First-principles data

ZrCuF6 (space group C2/m, #12), (001) surface plane, film thickness 12.4 Å by SevenNet-0 (machine-learned potential) → E_surf 0.14 J m-2
Al5Co4Mn (space group P4/mmm, #123), (110) surface plane, film thickness 8.0 Å by MACE-MPA-0 (machine-learned potential) → E_surf 2.00 J m-2
RbMgSbBr6 (space group P312), (11-20) surface, 10.6 Å film by HSE06 hybrid DFT → E_surf 0.11 J m-2
Na2CsF3 (space group Immm, #71), (010) surface plane, film thickness 6.9 Å by HSE06 hybrid DFT → E_surf 0.28 J m-2
MnNaSi2O6 (space group C2/c, #15), (110) surface plane, film thickness 12.6 Å by BLYP (remark: doubtful: it includes the strain energy of another functional's geometry) → E_surf 0.55 J m-2
Ga-III (space group I4/mmm), (101) surface, 9.5 Å film by r2SCAN meta-GGA → E_surf 0.41 J m-2; vs lab value: Ga (Cmce): mean surface energy 0.77 J/m² (293 K)
ReZnF6 (space group R-3, #148), (11-20) surface plane, film thickness 5.2 Å by HISS (remark: doubtful: it includes the strain energy of another functional's geometry) → E_surf 0.80 J m-2
AuCuRb2Cl6 (space group I4/mmm, #139), (100) surface plane, film thickness 14.0 Å by DFT (PBEsol) → E_surf 0.13 J m-2
Cu4ScY5 (space group P4/mmm, #123), (110) surface plane, film thickness 7.3 Å by HSE06 hybrid DFT (remark: doubtful: it includes the strain energy of another functional's geometry) → E_surf 1.12 J m-2
GaKPo2 (space group I4/mcm, #140), (101) surface plane, film thickness 8.2 Å by HISS (remark: doubtful: it includes the strain energy of another functional's geometry) → E_surf 0.26 J m-2
AgW (space group Cmme, #67), (001) surface plane, film thickness 9.3 Å by SevenNet-0 (machine-learned potential) → E_surf 0.82 J m-2
TaAu4 (space group I4/mmm), (110) surface, 6.2 Å film by r2SCAN meta-GGA → E_surf 1.44 J m-2
SbTeSe (space group C2/m, #12), (100) surface plane, film thickness 12.5 Å by PET-OMAD-S (machine-learned potential) → E_surf 0.21 J m-2
In3PSb2 (space group Cm), (010) surface, 6.7 Å film by WC (remark: doubtful: it includes the strain energy of another functional's geometry) → E_surf 0.54 J m-2
InTi3 (space group Pm-3m, #221), (111) surface plane, film thickness 4.7 Å by DFT (PBEsol) → E_surf 1.79 J m-2
α-VAgO3 (space group C2/c, #15), (001) surface plane, film thickness 10.6 Å by r2SCAN meta-GGA → E_surf 0.49 J m-2